First-principles data

[mBJ] MgZnSe2 (P3m1): calculated max. energy gap near EF = 3.085 eV, calculated energy gap between occupied and unoccupied states = 3.085 eV
[PBEsol] Al4PAs3 (Pmm2): lattice parameter along the a axis = 3.980 Å, cell length b = 7.960 Å, c-axis length = 5.624 Å, mass per unit volume = 3.389 g/cm3, average distance from each atom to its closest neighbor = 2.417 Å, average bond length from As to its 4 closest atoms = 2.454 Å
[r2SCAN] ditantalum pentoxide (Ta2O5) (Cmmm), (010) face, 6.6 Å thick: electron affinity χ = 3.6 eV [lab value: Ta2O5 (phase not stated): electron affinity 3.2 eV]
[PBEsol] potassium chloropalladite (K2PdCl4) (P4/mmm), +0.75% biaxial strain in the (001) plane: lattice parameter along the a axis = 7.037 Å, c-axis length = 4.075 Å [lab value: unstrained K2PdCl4 (tetragonal, P4/mmm): a = 7.054, c = 4.108 Å]
[MACE-MPA-0 (machine-learned potential)] AgCuIn4 (I422): lowest optical phonon frequency at Γ (imaginary shown as negative) = 50.50 cm⁻¹
[PBE] Pb2TeS (P4/mmm), Bi on the Te site (Bi_{Te}), 1-in-8 replacement (remark: doubtful: it includes the strain energy of another functional's geometry): energy of substitution = 1.5 eV
[SevenNet-0 (machine-learned potential)] Mg2ZnO3 (P2/m), neutral vacancy on the O sublattice (V_{O}) (site 4 of 4), 48-atom host supercell, chemical potentials taken from the elemental phases: defect formation enthalpy ΔHf = 6.1 eV
[PBEsol] SnSiO4 (Cmmm), neutral vacancy on the Sn sublattice (V_{Sn}), 24-site supercell: average outward relaxation of the first-neighbor shell around the defect = 0.109 Å, maximum host-atom displacement = 0.355 Å
[HSE06] rocksalt barium monotelluride, (110) face, 19.7 Å thick: VBM depth below vacuum = 4.4 eV [lab value: BaTe (cubic, Fm-3m): ionisation energy 4.8 eV (298 K, photoelectric threshold)]
[PBEsol] Zn3Al2S6 (R3), Cl on the S site (Cl_{S}) (site 3 of 4), 1-in-18 replacement (remark: doubtful): net magnetic moment of the simulation cell (spin only) = 0.223 Bohr magnetons, maximum site-projected spin moment = 0.015 Bohr magnetons
[PET-MAD-S 1.6 (machine-learned potential)] Ga2NAs (R3m): ΔHf = -0.2 eV/atom
[SevenNet-0 (machine-learned potential)] InAlO3 (R32), Pb on the In site (Pb_{In}), 1-in-8 replacement: energy of substitution = 2.4 eV